Simulation summary

amorphous InGaZnO4 generated with a cooling rate of 270 K/ps, O atom (neighbours Zn at 1.91 Å (which has 4 O), Zn at 1.92 Å (4 O), Zn at 1.97 Å (4 O), Zn at 2.08 Å (4 O)), defect-free, quenched sample 2, 1 eV broadening, energy scale calibrated to ZnO's measured peak by r2SCAN with a full core hole (remark: such values missed their lab check; a learned potential made the glass) => E_onset (O K-edge, σ = 0.25 Mb) 532.26 eV, center of gravity of the O K-edge absorption from 528 to 548 eV 538.56 eV, energy position of peak 1 of 3 in the O K-edge X-ray absorption near-edge structure 534.8 eV, E_peak (O K-edge XAS, 2nd of 3 peaks) 538.0 eV, O K-edge XAS peak energy E_peak (3rd of 3) 545.6 eV